Calculated properties

Crystal; Space group; System; Method; Nearest-neighbour Cr–P distance, charge state +2 [Å]; Nearest-neighbour Cr–P distance, charge state +1 [Å]; Nearest-neighbour Cr–P distance, charge state 0 [Å]
GaAl3P4; P-43m; interstitial Cr, an ordered alloy; HSE; 2.38; 2.44; 2.43